Calculated properties

* MgTi5O10 (magnesium titanium oxide) [P2_1]: r2SCAN+U formation energy -3.25 eV/atom